compound & space group & case & functional & remark & result \\
\hline
a-In-Ga-O (cation ratio In:Ga = 3:1) & - & O atom (bonded to 2 In and 1 Ga; 3.94 Å from the defect) at an O vacancy (charge 0; the missing O was bonded to 1 In and 2 Ga; nearest metals Ga at 2.0 Å, In at 2.0 Å, Ga at 2.7 Å, Ga at 3.2 Å and In at 3.5 Å) & HSE06 on r²SCAN geometries & such values missed their lab check; a learned potential made the glass & electric quadrupole coupling constant C_Q of the O-17 nucleus 5.99 MHz \\
nickel monoaluminide (NiAl) & #221 & unsupported (111) film with a thickness of 1.07 nm, made, 13-atomic-layer slab, Al termination on both surfaces, ordered N overlayer adsorbed on the upper one at a coverage of 7.1 atoms/nm² & PBEsol on rescaled r²SCAN geometries & this method missed its lab check on elements' work functions & WF (avg. of top and bottom faces) 4.39 eV \\
gaseous RhI & - & name: rhodium monoiodide & ωB97M-V//ωB97X-D3(BJ) & - & multiplicity of the most stable spin state 3 \\
gas-phase reaction Al(iPr)3 + H2O → Al(iPr)2(OH) + C3H8 & - & - & PBE0-D3(BJ) & - & transition-state imaginary wavenumber (magnitude) 1095 cm^-1; O-H distance of the breaking bond at the TS 1.153 Å; Al-C distance of the breaking bond at the TS 2.131 Å; transition-state C-H bond length (bond being formed) 1.542 Å; transition-state Al-O bond length (bond being formed) 1.917 Å \\
amorphous Al$_{2}$O$_{3}$ with 7.2 OH/nm² & - & reaction O-H* + MoO2Cl2 → O-MoO2Cl* + HCl at a full inhibitor layer of ethanethiol (bound by EtSH + OH* → C2H5S* + H2O; 4.5 per nm²), less one molecule per cell,, lateral cell area 1.11 nm², under 10 Pa of gas & transition-state theory on r²SCAN+rVV10 & not checked against measurements; one patch of a glass that a learned potential made; the slab has a lower form; with estimated vibrations & Arrhenius parameter E$_{a}$ for the rate constant from the adsorbed state at 400 °C 0.60 eV; log₁₀ of the Arrhenius prefactor for the surface reaction starting from the adsorbed state, in s⁻¹, at 400 °C 13.2; common logarithm of the forward reaction rate coefficient (per second, from the adsorbed state) at 400 °C 8.7; log10 k$_{r}$ (reverse reaction, k$_{r}$ in s⁻¹) at 400 °C 11.2; log10 of the reactive sticking probability at 400 °C -0.8 \\
wurtzite AlN with Lu on 16.7% of the cation sites & - & (0001) film at +1% biaxial strain, one quasi-random Al40Lu8N48 cell, single domain & DFT-r2SCAN & not checked against measurements & C$_{11}$ 321 GPa; C$_{12}$ 128 GPa; C$_{13}$ 117 GPa; C$_{33}$ 269 GPa; C$_{44}$ 109 GPa \\
amorphous SiO$_{2}$ with 4.1 OH/nm² & - & (ethylcyclopentadienyl)(pyrrolyl)ruthenium adsorbed on a full inhibitor layer of bis(dimethylamino)dimethylsilane (bound by SiMe2(NMe2)2 + H* → SiC4H12N* + C2H7N; 2.1 per nm²), less one molecule per cell,, 1.45 nm² supercell & r²SCAN+rVV10 & not checked against measurements; one patch of a glass that a learned potential made; the reference layer relaxed to a lower form; the slab has a lower form & molecular E$_{ads}$, negative for exothermic adsorption -1.03 eV \\
the aqueous cleavage of the Si-O bond of Si(SiH3)3-OH (a cluster model of silicon) by F⁻ & - & 3 further explicit waters, etchant at 1 mol/L, associative path & LC-ωPBE-D3(BJ)/SMD//B3LYP-D4 & this method missed its lab check & ΔG‡ at 25 °C (maximum rise in G from the reactants or any prior minimum) 87.4 kJ/mol; common logarithm of the transition-state theory (TST) rate per bond per second in 1 molar etchant at 25 °C -2.5 \\
the reaction MoH2* → MoH* + H* on Si-terminated Mo5Si3(110) & - & - & RPBE//rev-vdW-DF2 & - & energy barrier for the surface reaction from the adsorbed initial state 0.04 eV \\
Al-on-Ti antisite defect 1.3 Å under the Al-terminated (110) face of Al$_{3}$Ti & - & - & BEEF-vdW on rescaled rev-vdW-DF2 geometries & the same calculation in rev-vdW-DF2 missed its lab check on pure metals & energy to replace one titanium atom with aluminum using the elemental solids as reservoirs 1.68 eV; energy change on moving the impurity to this site from an equivalent site 4.0 Å below the surface -0.01 eV \\
amorphous Ta$_{2}$O$_{5}$ with 4.7 OH/nm² & - & reaction Hacac → acac* + H* (by O-H scission; Hacac = acetylacetone (enol)), 1.27 nm² supercell & r²SCAN+rVV10 & one patch of a glass that a learned potential made; the slab has a lower form & q$_{Bader}$ of the reacting Ta atom at the transition state 3.06 e; q$_{Bader}$ of the reacting H atom at the transition state 0.66 e \\
monoclinic HfO$_{2}$($\bar{1}$11) hydroxylated to 2.3 bridged and 2.3 terminal OH groups/nm² & - & surface O atom (bonded to 3 Hf, and to Hf of the adsorbate; 1.1 Å below the adsorbate-free surface's top heavy atom) beside the adsorbed product of the step O-HfI3* + H2O → O-HfI2(OH)* + HI (earlier: HfI4 binds at O-H and loses I as HI), 0.76 nm⁻² coverage & PBEsol ΔSCF on r²SCAN+rVV10 geometries & its lab check passed, but had no case like this; the product may have lower forms & E$_{B}$(O 1s) (adsorbate-free surface E$_{vac}$ = 0, calibrated to one experimental line) 535.64 eV; O 1s CLS relative to the substrate component 0.29 eV \\
LaAuSn & P63mc & r2SCAN structure & DFT-r2SCAN & its Fermi surface is small, so slight doping could change this greatly & G/A (ballistic) across (0001) 0.0200 ×10¹⁵ S/m²; G/A (ballistic) across (10$\bar{1}$0) 0.0307 ×10¹⁵ S/m²; G/A (ballistic) across (11$\bar{2}$0) 0.0305 ×10¹⁵ S/m²; G/A (ballistic) across (10$\bar{1}$1) 0.0291 ×10¹⁵ S/m² \\
rocksalt-structured AlN with substitutional Er at a cation fraction of 16.7% & - & 0 GPa, Al$_{40}$Er$_{8}$N$_{48}$ quasirandom supercell, single configuration & r²SCAN+rVV10 & - & cell volume normalized per cation site 18.76 Å³ \\
layer of Al adatoms on the (321) surface of Mo & - & surface cell area 1.11 nm² & r²SCAN+rVV10//rev-vdW-DF2 & not checked against measurements; lies above a mixture of thinner and denser layers in rev-vdW-DF2 & mean energy of formation per adsorbate from Al(s) at 3.6 per nm² -1.49 eV; mean energy of formation per adsorbate from Al(s) at 7.2 per nm² -1.38 eV; mean energy of formation per adsorbate from Al(s) at 9.0 per nm² -1.29 eV; mean energy of formation per adsorbate from Al(s) at 11.7 per nm² -1.13 eV; mean energy of formation per adsorbate from Al(s) at 12.6 per nm² -1.06 eV; mean energy of formation per adsorbate from Al(s) at 14.4 per nm² -0.94 eV \\
ZrO$_{2}$($\bar{1}$11) (monoclinic, hydroxylated, bridging OH at 4.5 nm⁻²) & - & surface Zr atom (bonded to 7 O; 1.6 Å below the adsorbate-free surface's top heavy atom) beside reacted H2S (split into SH (on Zr) and H (on O)), 0.75 nm⁻² coverage & HSE06 ΔSCF on r²SCAN+rVV10 geometries & its lab check passed, but had no case like this; other products may be lower; less sure for a transition metal in a compound & Zr 3d5/2 CLS relative to the substrate component -0.22 eV \\
SrPd$_{4}$B & #62 & after r2SCAN structural relaxation, unit cell with b < a < c & DFT-r2SCAN & - & G/A (ballistic) across (111) 0.330 ×10¹⁵ S/m² \\
moly disilicide (MoSi$_{2}$) & #139 & (001) face, C11b, 15.6 Å slab model, p(1×1), relaxed, layer spacing d = 1.33 Å at the cleavage plane, both terminations Si, Si lying 2.49 Å under the highest surface atom & DFT-r2SCAN & - & outward relaxation relative to the bulk-terminated position -0.02 Å; lateral atomic relaxation from the bulk-truncated position 0.00 Å; QTAIM atomic charge -0.03 e; nearest-neighbor Si-Si distance 2.486 Å \\
conversion of adsorbed CHC and adsorbed oxygen into adsorbed C2 and adsorbed OH on Ru(10$\bar{1}$1) & - & - & RPBE//rev-vdW-DF2 & - & transition-state energy relative to the separately adsorbed reactants 1.63 eV \\
heavily tellurium-doped silicon (Fd-3m, 3.12% of sites substituted, 1.5×10²¹ cm⁻³) & - & neutral dopants on a regular lattice, r2SCAN cell of the dopant-free crystal, SOC off & TASK on r²SCAN geometries & the same calculation in HSE06 missed its lab check & m*$_{e}$,opt of the undoped host in the RBA at matched carrier density 0.363 m₀; bare plasma energy for the same number of electrons in the rigid bands of the undoped host 3.43 eV \\
the reaction CHCHO* → HCO* + CH* on Ir(111) & - & - & optB88-vdW//rev-vdW-DF2 & not checked against measurements & energy change of the surface reaction, each species adsorbed on its own -0.36 eV \\
amorphous ZrO$_{2}$ film on amorphous Al$_{2}$O$_{3}$ & - & Zr atom (bonded to 5 O at 1.99 to 2.32 Å; 2.3 Å from the defect's centre; 2.0 Å into the amorphous ZrO2 from the interface) at an O vacancy (charge +2; 3.1 Å into the amorphous ZrO2 from the interface) in a stack & PBEsol ΔSCF on HSE06 geometries & atoms' shifts narrowly missed their lab check; one small model of the interface; includes a wider rearrangement of the stack & Zr 3d core-level shift with respect to the mean binding energy in the interior of a-ZrO$_{2}$ without the defect 0.83 eV; Zr 3d initial-state shift with respect to the average binding energy in the interior of the amorphous ZrO$_{2}$ without the defect 0.76 eV; Zr 3d binding energy shift arising from final-state effects, relative to the average line inside the amorphous ZrO$_{2}$ in the absence of the defect 0.07 eV \\
gas-phase reaction WMe6 → WMe5 + Me & - & - & PBE0-D3(BJ) & - & d(W-C) to the leaving ligand in the reactant 2.168 Å; total Wiberg-Mayer bond order to the leaving ligand 0.85; k$_{rel}$ (relaxed force constant) of the bond undergoing dissociation 188 N/m; Bader charge of the leaving ligand in the reactant -0.34 e; bond snapping energy (electronic, unrelaxed fragments) 262 kJ/mol \\
gaseous MoH(SiH3)Cp2 & - & - & ωB97X-D3(BJ) & - & dipole moment μ 3.59 D \\